formula; case; functional; remark; highest temperature of the ALD window, scanned from 50 to 400 °C [°C]
plasma-free ALD of iridium on (111)-oriented iridium from successive doses of [(η⁵-C5H4Et)Ir(CO)2], O2 and CH3OH; doses: 10 Pa for 2 s then 100 Pa for 10 s then 100 Pa for 10 s, with 5 s purges; a mean-field microkinetic model on r2SCAN+rVV10//rev-vdW-DF2 (worse than guessing on published processes); "this model missed its lab check; the precursor already loosens a ligand as it lands; the model has no sink for the precursor's carbon, so any that stays limits growth; no sign that the precursor is stable; near this end, may be a numerical spike; near this end, growth that counts as self-limited may still rise with the dose"; 400
thermal ALD of Rh on Rh(111) from RhF6, then CH3OH; doses: 10 Pa for 2 s then 100 Pa for 10 s, with 5 s purges; a mean-field microkinetic model on optB88-vdW//rev-vdW-DF2 (worse than guessing on published processes); "this model missed its lab check; saturation is unsure, as dense layers rebuild the surface; the window has gaps"; 300
ABC-type thermal ALD of NiAl (A = Ni(iPr2DAD)2, B = AlI3, C = H2) on NiAl(110) with Al/Ni termination; doses: 10 Pa for 2 s then 100 Pa for 10 s then 100 Pa for 10 s, with 5 s purges, iPr-dad: 1,4-diisopropyl-1,4-diazabutadiene; a mean-field microkinetic model on rev-vdW-DF2 (worse than guessing on published processes); "this model missed its lab check; the model has no sink for the precursor's carbon, so any that stays limits growth; no sign that the precursor is stable; the precursor may go on decomposing, so the real window may end far lower; the film may be impure"; 400
Ru growth on the Ru(10-15) surface by thermal ALD with Ru(EtCp)2 as precursor and O3 followed by H2 as co-reactants; doses: 10 Pa for 2 s then 100 Pa for 10 s then 100 Pa for 10 s, with 5 s purges; a mean-field microkinetic model on rev-vdW-DF2 (worse than guessing on published processes); "this model missed its lab check; every site acts as a step edge in the model; the precursor already loosens a ligand as it lands; the model has no sink for the precursor's carbon, so any that stays limits growth; no sign that the precursor is stable; the precursor may go on decomposing, so the real window may end far lower; the film may be impure"; 400
Mo thermal ALD on Mo(321) (precursor: Mo(allyl)Cp(CO)2, reactant: HCOOH); doses: 10 Pa for 2 s then 100 Pa for 10 s, with 5 s purges; a mean-field microkinetic model on r2SCAN+rVV10//rev-vdW-DF2 (worse than guessing on published processes); "this model missed its lab check; every site acts as a step edge in the model; the precursor already loosens a ligand as it lands; the model has no sink for the precursor's carbon, so any that stays limits growth; no sign that the precursor is stable; saturation is unsure, as dense layers rebuild the surface"; 400
three-step thermal RhAl ALD on the Al/Rh-terminated (110) face of RhAl with [RhCl(CO)2]2, AlCl3 and H2 pulsed in that order; doses: 10 Pa for 2 s then 100 Pa for 10 s then 100 Pa for 10 s, with 5 s purges; a mean-field microkinetic model on rev-vdW-DF2 (worse than guessing on published processes); "this model missed its lab check; growth from the precursor alone may be false; the model has no sink for the precursor's carbon, so any that stays limits growth; no sign that the precursor is stable; rests on which adsorbates are assumed to crowd each other; the film may be impure; near this end, the cycles swing, perhaps falsely, and their mean is taken"; 225